DFT results

When Fr2Bi2O5 in P1 is calculated with r²SCAN + SOC, the valence spin splitting is 29 meV, the conduction spin splitting is 54 meV and the conduction spin splitting coefficient α is 0.21 eV Å.
We ran r²SCAN+rVV10 on Na2RuBr6 in P21/c and found that its hole mass (at 18° from a) is 3.1 m_e and its hole mass (at 18° from the normal to the ab plane) is 13 m_e.
We ran r²SCAN on MgAg4Zn2Ga2 in C2/m and found that its elastic constant (C11) is 98.8 GPa, its elastic constant (C12) is 85.0 GPa, its elastic constant (C13) is 74.4 GPa, its elastic constant (C22) is 109 GPa, its elastic constant (C23) is 62.6 GPa and its elastic constant (C33) is 105 GPa.
When Rb2KF3 in Immm is calculated with r²SCAN, the electron mass (along a) is 0.50 m_e, the electron mass (along b) is 0.51 m_e and the electron mass (along c) is 0.51 m_e.
When C10H6ClNO2 in P21/c is calculated with r²SCAN+rVV10, the theoretical least direct gap is 2.48 eV.
We ran r²SCAN+rVV10 on CsCuHgS2 in P2/c and found that its electron mass (at 3° from [10−1]) is 0.40 m_e, its electron mass (along b) is 0.85 m_e and its electron mass (at 8° from [101]) is 1.2 m_e.
We ran r²SCAN on YCo2In5 in Immm and found that its electrons per atom (filled shells, In 5p) is 2.2 and its band centre from the Fermi level (filled shells, In 5p) is -3.57 eV.
When YCuSnSe2S in Cmcm is calculated with r²SCAN, the energy above hull is 67 meV/atom, the cohesive energy is 4.32 eV/atom, the density is 5.65 g/cm³ and the formation energy with spin-orbit coupling is -1.105 eV/atom.
When C7H7BO3 in Cc is calculated with r²SCAN+rVV10, the electron mass (at 5° from c) is 4.2 m_e, the electron mass (along b) is 11 m_e and the electron mass (at 5° from the normal to the bc plane) is 15 m_e.
When K2ZnSb(SH)S3 in P-1 is calculated with r²SCAN, the quadrupole coupling size (Sb) is 371 MHz, the highest NQR line (Sb) is 111 MHz, the field gradient Vzz (H) is 2.25 ×10²¹ V/m², the field gradient's asymmetry (H) is 0.04, the quadrupole coupling size (H) is 0.155 MHz and the highest NQR line (H) is 0.118 MHz.
When IrSi3As2 in P1 is calculated with r²SCAN, the volume is 18.1 Å³ per atom.
When Bi(TeO3)F in Pca21 is calculated with r²SCAN, the bulk modulus is 60 GPa.
When Y2Pd3Zn in P63/mmc is calculated with r²SCAN, the plasma frequency is 3.97 eV, the rms Fermi velocity is 4.72 ×10⁵ m/s, the resistivity times mean free path is 15.8 ×10⁻¹⁶ Ω m², the lowest plasma frequency is 3.18 eV, the highest plasma frequency is 5.20 eV and the resistivity times mean free path along best axis is 10.2 ×10⁻¹⁶ Ω m².
When C4H9ClO2S in P21/c is calculated with r²SCAN+rVV10, the distance to the next valence band is 0.00 eV.
We ran r²SCAN on NiRu3Sb8 in P2/m and found that its states at Fermi level with spin-orbit coupling is 0.28 per eV per atom.
When BaSn2F6 in C2/c is calculated with HSE, the theoretical least direct gap is 5.05 eV, the theoretical band gap with spin-orbit coupling is 4.89 eV and the theoretical least direct gap with spin-orbit coupling is 5.03 eV.
We ran r²SCAN on Ti3CoTe in P21/m and found that its field gradient Vzz (Co) is 4.70 ×10²¹ V/m², its field gradient's asymmetry (Co) is 0.30, its quadrupole coupling size (Co) is 47.8 MHz, its highest NQR line (Co) is 10.1 MHz, its field gradient Vzz (Te) is 7.44 ×10²¹ V/m² and its field gradient's asymmetry (Te) is 0.83.
We ran r²SCAN on BaRuO4F in P-1 and found that its field gradient Vzz (Ba) is 15.5 ×10²¹ V/m², its field gradient's asymmetry (Ba) is 0.77, its quadrupole coupling size (Ba) is 88.7 MHz, its highest NQR line (Ba) is 48.5 MHz, its field gradient Vzz (Ru) is -9.44 ×10²¹ V/m² and its field gradient's asymmetry (Ru) is 0.25.
We ran r²SCAN+U on FrMnAlF6 in Imma and found that its magnetic moment is 0.00 μB per atom.
We ran HSE on Tl2BiP2S7 in C2/c and found that its theoretical band gap is 2.78 eV.
We ran r²SCAN on SrMgZn17 in R3m and found that its wavelength (dip in reflectance) is 740 nm and its reflectance (dip in reflectance) is 73 %.
We ran r²SCAN on Fe2CuAl in I4/mmm and found that its states at the Fermi level per eV per atom of its element (Fe 3d) is 0.43, its states at the Fermi level per eV per atom of its element (Cu 3d) is 0.078 and its states at the Fermi level per eV per atom of its element (Al 3p) is 0.21.
We ran r²SCAN on YbZn13 in Fm-3c and found that its volume is 15.4 Å³ per atom.
We ran r²SCAN on CsKBiO3 in C2/c and found that its quadrupole coupling size (K) is 1.91 MHz, its highest NQR line (K) is 1.03 MHz, its field gradient Vzz (Bi) is -28.7 ×10²¹ V/m², its field gradient's asymmetry (Bi) is 0.60, its quadrupole coupling size (Bi) is 293 MHz and its highest NQR line (Bi) is 47.4 MHz.